Simulation summary

Q: What does Boltzmann equation in r2SCAN give for forsterite (Mg₂SiO₄)?
A: The wave-like tunneling fraction of the lattice thermal conductivity at 300 K from the Boltzmann transport equation with r2SCAN is 4.84 % and the ⟨Γ/ω⟩ (phonon BTE, r2SCAN, 300 K) is 1.18 %.

Q: What does Boltzmann equation in r2SCAN give for the calcium hafnium sulfide Ca₆HfS₈ in Fm-3m?
A: The wave-like tunneling fraction of the lattice thermal conductivity at 300 K from the Boltzmann transport equation with r2SCAN is 6.39 %, the κ_L anisotropy (max/min) at 300 K from the r²SCAN phonon BTE is 1.00, the κ_lat along the lowest-conductivity axis (T = 300 K, BTE, r²SCAN) is 5.45 W/(m·K), the ⟨Γ/ω⟩ (phonon BTE, r2SCAN, 300 K) is 0.97 % and the r²SCAN-calculated mean κ_ph at 300 K is 5.4 W/(m·K).

Task: estimate the Boltzmann equation in r2SCAN+rVV10 result for the lead sulfide PbS₂ in R-3m.
Answer: wave-like tunneling fraction of the lattice thermal conductivity at 300 K from the Boltzmann transport equation with r2SCAN 3.67 %, ⟨Γ/ω⟩ (phonon BTE, r2SCAN, 300 K) 3.52 % and average κ_lat (r2SCAN+vdW, 300 K) 3.8 W/(m·K)

Q: What does Boltzmann equation in r2SCAN give for the magnesium tungsten oxide Mg₂WO₅ in Cmcm?
A: The wave-like tunneling fraction of the lattice thermal conductivity at 300 K from the Boltzmann transport equation with r2SCAN is 19.35 %, the κ_L anisotropy (max/min) at 300 K from the r²SCAN phonon BTE is 2.25, the lowest directional κ_L at 300 K (r2SCAN) is 2.31 W/(m·K), the ⟨Γ/ω⟩ (phonon BTE, r2SCAN, 300 K) is 4.49 % and the r2SCAN BTE lattice thermal conductivity at 300 K, averaged over x, y and z is 3.39 W/(m·K).

Q: What does Boltzmann equation in r2SCAN+rVV10 give for Li2ZnGeO4 in Pc?
A: The wave-like tunneling fraction of the lattice thermal conductivity at 300 K from the Boltzmann transport equation with r2SCAN is 1.57 %, the κ_L anisotropy (max/min) at 300 K from the r²SCAN phonon BTE is 1.18, the κ_lat along the lowest-conductivity axis (T = 300 K, BTE, r²SCAN) is 13.25 W/(m·K), the ⟨Γ/ω⟩ (phonon BTE, r2SCAN, 300 K) is 1.02 % and the average κ_lat (r2SCAN+vdW, 300 K) is 14.14 W/(m·K).

Task: estimate the Boltzmann equation in r2SCAN result for Sr₂BeSi₂O₇ in P-42₁m.
Answer: wave-like tunneling fraction of the lattice thermal conductivity at 300 K from the Boltzmann transport equation with r2SCAN 9.89 %, κ_L anisotropy (max/min) at 300 K from the r²SCAN phonon BTE 1.22, κ_lat along the lowest-conductivity axis (T = 300 K, BTE, r²SCAN) 4.11 W/(m·K), mean relative phonon linewidth at 300 K (r2SCAN) 1.6 % and r2SCAN BTE lattice thermal conductivity at 300 K, averaged over x, y and z 4.70 W/(m·K)

Q: What does Boltzmann equation in r2SCAN give for the magnesium zinc selenide Mg₄ZnSe₅ in R3m?
A: The wave-like tunneling fraction of the lattice thermal conductivity at 300 K from the Boltzmann transport equation with r2SCAN is 0.92 %, the κ_L anisotropy (max/min) at 300 K from the r²SCAN phonon BTE is 1.41, the κ_lat along the lowest-conductivity axis (T = 300 K, BTE, r²SCAN) is 11.01 W/(m·K), the mean relative phonon linewidth at 300 K (r2SCAN) is 0.8 % and the r2SCAN BTE lattice thermal conductivity at 300 K, averaged over x, y and z is 14.02 W/(m·K).

Q: What does Boltzmann equation in r2SCAN give for the scandium aluminum oxide Sc₃AlO₆ in R-3?
A: The wave-like tunneling fraction of the lattice thermal conductivity at 300 K from the Boltzmann transport equation with r2SCAN is 4.49 %, the κ_L anisotropy (max/min) at 300 K from the r²SCAN phonon BTE is 1.13, the lowest directional κ_L at 300 K (r2SCAN) is 16.1 W/(m·K), the ⟨Γ/ω⟩ (phonon BTE, r2SCAN, 300 K) is 1.11 % and the r2SCAN BTE lattice thermal conductivity at 300 K, averaged over x, y and z is 17.51 W/(m·K).